Simulation summary

compound & space group & case & functional & remark & result \\
\hline
gas-phase dissociative electron attachment e⁻ + B(NH2)(NHtBu)2 → B(NH2)(NHtBu) + NHtBu⁻ & - & - & PBE0-D3(BJ)//ωB97X-D3(BJ) & not checked against measurements & thermochemical threshold energy at 0 K 4.14 eV \\
interstitial Ti in amorphous Al$_3$O$_3$N & - & ε$_F$ = E$_g$/2, referenced to the VBM & DD-PBE0 on r2SCAN geometries & not checked against measurements; a learned potential made the glass & most stable charge state 3 e \\
cubic Y2O3 & Ia-3 & Ge on Y's site next to Ge on Y's site, charge +2, on the Y site with 6 O at 2.25 to 2.33 Å, atom: O with 1 Ge at 1.82 Å and 3 Y at 2.44 to 2.58 Å, 1.8 Å from the defect & HSE06 ΔSCF on r2SCAN geometries & such values missed their lab check & core-level O 1s binding-energy shift (relative to the perfect crystal) 1.53 eV \\
H$_2$O$_2$* → 2 OH* step on Mo(110) bearing an adlayer of 4.5 N(CH$_3$)$_2$/nm² & - & simulation cell of 1.12 nm² in the surface plane & optB88-vdW//rev-vdW-DF2 & the same calculation in rev-vdW-DF2 missed its lab check on clean surfaces' barriers; the layer rearranges into a higher form than its reference, and a lower one may exist; only an estimate, as no saddle converged; the top lies below the separated reactants or products & activation barrier from the adsorbed reactant -0.11 eV; reverse activation barrier from the separately adsorbed products 5.05 eV \\
α-quartz SiO$_2$ & - & complex formed by B incorporated on the Si sublattice and Ge incorporated on the Si sublattice, total magnetic moment 1 μB for q = 0 and 0 μB for q = -1 & DFT-HSE06 & - & mass-weighted displacement ΔQ between the charge states (0/-1) 4.31 amu^½ Å; largest displacement of an atom between the charge states (0/-1) 0.58 Å \\
Mo$_3$Al$_8$ & No. 12 & off-center Cl on Al's site, Al at 4i, first-shell neighbor Al at d = 2.65 Å, monoclinic angle 101° & DFT-r2SCAN & not checked against measurements & formation energy relative to that of Cl's most stable site (extreme Al-rich limit, where a native defect costs no energy) 3.11 eV; formation energy relative to that of Cl's most stable site (extreme Mo-rich limit, where a native defect costs no energy) 0.59 eV; formation energy relative to that of Cl's most stable site (chemical potentials midway between their two extremes) 1.20 eV \\
oxygen vacancy (V_O) close to the interface of ZnO(11$\bar{2}$0) with amorphous Al$_2$O$_3$ & - & 2.3 Å into the ZnO from interface 1, total charge 0, reaction: the O vacancy + H2 → 2 H on its cations & DFT-r2SCAN & one path at one site in one model; not checked against measurements & energy of the initial state relative to the neutral site alone and H2 in the gas 1.72 eV; energy of the final state relative to the neutral site alone and H2 in the gas 0.58 eV \\
InAs & No. 216 & constant hydrostatic P = 8 GPa, tension ∥ [100], other σ$_{ij}$ relaxed, σ and ε referenced to the state under P alone & DFT-r2SCAN & - & true tensile stress (at 1% tensile strain) 0.49 GPa; true tensile stress (at 2.5% tensile strain) 1.28 GPa; true tensile stress (at 5% tensile strain) 2.77 GPa; true tensile stress (at 7.5% tensile strain) 4.48 GPa; true tensile stress (at 10% tensile strain) 6.30 GPa; true tensile stress (at 12.5% tensile strain) 8.27 GPa \\
amorphous In-Ga-Zn oxide (In:Ga:Zn = 1:1:2) & - & O atom (of a hydroxyl; neighbours Ga at 1.87 Å (which has 4 O), Zn at 1.94 Å (4 O); H at 1.002 Å; 1.0 Å from the defect) at interstitial H (charge -1; as a hydroxyl; nearest metals Ga at 2.3 Å, Zn at 2.4 Å, In at 3.0 Å, Ga at 3.1 Å and In at 3.1 Å) & HSE06 on r2SCAN geometries & such values missed their lab check; a learned potential made the glass; it may ionize in a larger cell; metals trap two of the electrons, and in HSE06 such forms are almost never as stable as charge +1 & quadrupole coupling C_Q of ¹⁷O 7.30 MHz; field-gradient asymmetry η 0.32 \\
amorphous In-Ga oxide (In:Ga = 1:5) & - & O atom (bonded to 1 In and 2 Ga; 3.25 Å from the defect) at interstitial H (charge -1; as H on metal; nearest metals Ga at 1.5 Å, In at 2.3 Å, Ga at 2.3 Å, Ga at 3.5 Å and Ga at 3.5 Å) & DFT-r2SCAN & such values missed their lab check; a learned potential made the glass; usually not the lowest form at this charge; includes a lasting rearrangement of the glass & quadrupole coupling C_Q of ¹⁷O 6.90 MHz; field-gradient asymmetry η 0.40 \\
Ru(CH$_2$CHCHCH$_2$)(CO)$_3$ on the (0001) surface of ruthenium precovered with 10.1 oxygen atoms per nm² & - & simulation cell of 1.59 nm² in the surface plane & rev-vdW-DF2 & a ligand is bound by another atom than usual & net Bader charge on the adsorbate -0.10 e; work function change on adsorption -0.82 eV; highest harmonic wavenumber of the adsorbate 3128 cm-1 \\
hydroxylated wurtzite ZnO(10-10), with 3.0 terminal OH, 3.0 bridging OH and 3.0 H2O per nm² & - & O atom (in ClMoO2; bonded to Mo; one of 2 alike) of reacted MoO2Cl2 (split into ClHMoO3 (with OH from the slab, with no bond to the surface) and Cl (on Zn)), coverage 0.75 per nm² & r2SCAN on r2SCAN+rVV10 geometries & other products may be lower & Bader charge of O (ground state) -0.78 e; range of the initial-state O 1s shifts over the like atoms (highest less lowest) 0.13 eV \\
wz-Zn$_{0.67}$Mg$_{0.33}$O with a cation-site Be concentration of 4.17% & - & unstressed, one Zn$_{30}$Mg$_{16}$Be$_2$O$_{48}$ SQS, uniform polarity inversion across the flat-layer hexagonal state & r2SCAN+rVV10 & not checked against measurements & switching barrier 60.9 meV per formula unit; energy of the reversed state relative to the start, with the dopants left in place -1.1 meV per formula unit; spontaneous polarization (half the charge switched along c) 83.5 μC/cm² \\
Mo$_3$Si & No. 223 & N$_{i}$ migration, exposed to NH$_3$ and H$_2$ at 1 bar each, extrapolated from infinite dilution, ignoring compound formation & r2SCAN+rVV10 + harmonic transition-state theory on rescaled r2SCAN geometries and vibrations & not checked against measurements & log10 of the permeability in atoms/(m s) (100 °C) -25.9; log10 of the permeability in atoms/(m s) (400 °C) -3.6; log10 of the permeability in atoms/(m s) (800 °C) 6.9 \\
hydroxyl-terminated MgO(111) with 13.1 bridging OH groups per square nanometer & - & surface Mg atom (bonded to 5 O, and to F of the adsorbate; 1.1 Å below the adsorbate-free surface's top heavy atom; Mg-O 2.01 to 2.12 Å, Mg-adsorbate F 1.98 Å; one of 2 alike) beside reacted WF6 (split into F5OW (with O from the slab, with no bond to the surface) and F (on Mg)), 1.09 nm⁻² coverage & HSE06 ΔSCF on r2SCAN+rVV10 geometries & its lab check passed, but had no case like this; other products may be lower & core-level Mg 2p3/2 binding-energy shift (relative to the substrate's own line) 0.07 eV \\
single germanium atom on the TiN(111) surface capped by a full NH monolayer at the lattice sites of the next nitrogen layer & - & - & rev-vdW-DF2 & the same calculation in r2SCAN+rVV10 missed its lab check on barriers; an idealized termination & hopping diffusion barrier in the easiest direction 0.550 eV \\
InAlP$_2$(P-4m2):Se_P 6.25%, 1.4×10²¹ cm⁻³ & - & ordered alloy supercell, periodic charge-neutral doping, pristine r2SCAN lattice constants, SOC not included & TASK on r2SCAN geometries & not checked against measurements; the sampled k-points may miss some valleys & Fermi level above the conduction band edge (undoped host with as many electrons in jellium) 0.306 eV \\
aqueous oxidation of the Si-H bond of Si(OSiH3)(SiH3)2-H (a cluster model of silicon's native oxide) by H2O2 with F⁻ & - & 3 extra waters included explicitly, relative to the preassociated etchant at 1 M, multistep oxidation path & PBE0-D3(BJ)/SMD//B3LYP-D4 & this method missed its lab check & Gibbs energy of the reactant complex relative to the separated reactants (25 °C) 29.1 kJ/mol; Gibbs energy of the first transition state relative to the separated reactants (Si-O forms and 2 H transfers, 25 °C) 53.2 kJ/mol; Gibbs energy of the intermediate relative to the separated reactants (adduct, 25 °C) 46.7 kJ/mol; Gibbs energy of the second transition state relative to the separated reactants (H-O forms, Si-H breaks, O-O breaks and H transfer, 25 °C) 83.1 kJ/mol; Gibbs energy of the product complex relative to the separated reactants (25 °C) -412.6 kJ/mol \\
tetragonal rutile SnO$_2$ & - & complex formed by Ga incorporated on the Sn sublattice and Zn incorporated on the Sn sublattice, charge -2, spin 1/2, about Cs symmetry, nucleus: Zn with 6 O at 2.04 to 2.29 Å, part of the defect, 2.29 Å from the atom with the most spin & r2SCAN on HSE06 geometries & - & quadrupole coupling eQVzz/h of ⁶⁷Zn 9.69 MHz; net spin on the atom (in its Voronoi cell) -0.003 electrons \\
amorphous indium gallium oxide with an atomic In:Ga ratio of 1:2 & - & O atom (bonded to 2 In and 2 Ga; to 1 In and 2 Ga without the defect; 2.57 Å from the defect) at an O vacancy holding one H (charge -1; as H on metal; the missing O was bonded to 1 In and 3 Ga; nearest metals Ga at 1.7 Å, Ga at 1.9 Å, Ga at 2.2 Å, In at 2.5 Å and Ga at 3.4 Å) & DFT-r2SCAN & not checked against measurements; a learned potential made the glass; it may ionize in a larger cell; metals trap two of the electrons, and in HSE06 such forms are almost never as stable as charge +1; without the cell's charged background, about 0.2 eV higher per unit of positive charge; with the core hole its sign may differ & initial-state O 1s binding-energy shift (relative to its element's mean in the defect-free film) -0.08 eV; initial-state O 1s binding-energy shift (relative to the same atom without the defect) 0.46 eV \\
surface step Rh(chd)* + O* → Rh(cyclo[CH$_2$CHCHCHCHCH])* + OH* on the Rh(100) surface & - & chd: 1,3-cyclohexadiene & optB88-vdW//rev-vdW-DF2 & this method puts whole depositions too far uphill; a bond is so stretched that an adsorbate may be little more than its pieces & reaction energy (each species adsorbed separately) -0.56 eV \\
non-crystalline In–Ga–Zn oxide with [In]:[Ga]:[Zn] = 1:3:6 & - & O atom (neighbours Ga at 1.83 Å (which has 4 O), Zn at 1.90 Å (4 O), Zn at 2.08 Å (4 O); 2.6 Å from the defect) at an O vacancy with one H 2.5 Å away (charge -1; as H on metal; the missing O was bonded to 1 Ga and 2 Zn; the metals nearest to the vacant site are Zn at 1.3 Å, Ga at 1.7 Å, Ga at 2.8 Å, Zn at 2.9 Å and Zn at 3.4 Å) & LAK on r2SCAN geometries & such values missed their lab check; a learned potential made the glass; metals trap two of the electrons, and in HSE06 such forms are almost never as stable as charge +1 & quadrupole coupling C_Q of ¹⁷O 4.04 MHz; field-gradient asymmetry η 0.13 \\
hydroxylated alpha-Al$_2$O$_3$ (0001) carrying 15.3 × 10¹⁴ bridging OH/cm² & - & band of the Al-O stretch of OH bonded to two Al (3 modes per cell) at the reacting site after the step O-H* + HfCl4 → O-HfCl3* + HCl, lateral cell size 1.4 nm² & DFT-PBEsol & the product may have lower forms & mean length of the stretching bonds 1.810 Å \\
aqueous-phase [GeF(H$_2$O)$_2$]+ & - & trigonal-pyramidal shape, multiplicity 1 & B3LYP-D4/C-PCM with 12 explicit outer waters & - & mean bond length from Ge to F 1.853 Å; mean bond length from Ge to water 2.011 Å; number of hydrogen bonds donated to the outer waters 4; number of hydrogen bonds accepted from the outer waters 1 \\
Ge$_4$SeS$_3$ & No. 2 & Ni incorporated on the Ge sublattice, chemically ordered alloy, 2i site, 3 S neighbors, mean bond length 2.44 Å & r2SCAN+rVV10 & - & unpaired electrons (charge 0) 2; unpaired electrons (charge -1) 1; unpaired electrons (charge -2) 0.0; local moment on the Ni atom (charge 0, in its PAW sphere) 1.29 μB; local moment on the Ni atom (charge -1, in its PAW sphere) 0.78 μB \\
near-interface Zn_Hf in an a-HfO$_2$/a-InGa$_3$Zn$_2$O$_8$ stack & - & distance to interface 2 = 0.9 Å, in a-HfO$_2$, O coordination number 6 & DFT-HSE06 & one site in one model & net spin moment (charge state -2) 0.00 μB; length of the Zn atom's shortest bond, to O (charge state -2) 1.930 Å; intrinsic atomic orbital (IAO) charge of the Zn atom (charge state -2) 1.53 e \\
V_O near the interfaces of SiO$_2$ on the two polar faces of 4H-SiC & - & 1.2 Å into the amorphous SiO2 from interface 2, the C face, (000-1), of 4H-SiC against SiO2, total charge 0, reaction: Si-Si + H2O → Si-OH + H-Si & HISS & one path at one site in one model; not checked against measurements & reaction energy (final less initial state) -2.53 eV \\
MoP & No. 187 & free-standing 1.13 nm thick (11-20) film, 7 layers of atoms, upper face decorated with ordered chlorine adatoms at an areal density of 5.6 nm⁻² & DFT-r2SCAN & not checked against measurements; magnetic here, unlike the bulk, perhaps spuriously; the adsorbed atoms are so close that they probably repel and overlap & adsorption energy per Cl atom (against ½ Cl2, negative if bound, without zero-point energy) -2.70 eV \\
rutile TiO$_2$ & - & Pd incorporated on the Ti sublattice, charge -2, spin 1, about D2h symmetry, nucleus: O with 3 Ti at 1.95 to 1.96 Å, 4.55 Å from the atom with the most spin, mean of 2 alike & DD-PBE0 on HSE06 geometries & - & isotropic ¹⁷O hyperfine coupling a -0.89 MHz; axial ¹⁷O hyperfine coupling b (A∥ = a + 2b) -0.47 MHz; quadrupole coupling eQVzz/h of ¹⁷O 1.25 MHz; net spin on the atom (in its Voronoi cell) 0.005 electrons \\
hexagonal La$_2$O$_3$ & - & complex formed by N incorporated on the O sublattice and Zr incorporated on the La sublattice, charge +3, spin 1/2, on the O site with 4 La at a mean 2.39 Å, about C1 symmetry, nucleus: O with 1 N at 1.36 Å and 5 La at 2.61 to 2.94 Å, 1.36 Å from the atom with the most spin & r2SCAN on HSE06 geometries & - & quadrupole coupling eQVzz/h of ¹⁷O -10.3 MHz; net spin on the atom (in its Voronoi cell) 0.223 electrons \\
bilayer of ZrSSe (S-Zr-Se from the bottom) on GaSe sliding from AbbA BaC to AbbA CbA stacking & - & sites labeled bottom to top, uppercase for anions and lowercase for cations, strained to the same lattice parameter & optB86b-vdW & not checked against measurements; sensitive to the choice of valence shells & interlayer binding energy (in AbbA CbA stacking) 20.56 meV/Å²; sliding barrier (out of AbbA CbA stacking) 23.29 meV per unit cell; sliding barrier per area (out of AbbA CbA stacking) 1.922 meV/Å²; sliding barrier (out of AbbA BaC stacking) 6.94 meV per unit cell; peak interlayer shear stress (out of AbbA CbA stacking) 387 MPa \\
Ta–O bond-breaking reaction of the Ta$_2$O$_5$ model cluster TaO(OH)$_2$-OTaO(OH)$_2$ with HO$_2$⁻ (O–O bond retained) in water & - & 3 additional explicit water molecules, 1 M etchant, pathway in which the metal first binds the incoming group & ωB97M-V/C-PCM//B3LYP-D4 & this method missed its lab check; includes the metal's uptake of water; the metal may hold too few waters; forms with a further bridge, which can be much lower, were left out & Gibbs energy of the fourth transition state relative to the separated reactants (2 H transfers, 25 °C) -153.2 kJ/mol; Gibbs energy of the fourth intermediate relative to the separated reactants (with the bond whole and a new group other than water on the metal, 25 °C) -211.8 kJ/mol; Gibbs energy of the product complex relative to the separated reactants (25 °C) -177.7 kJ/mol \\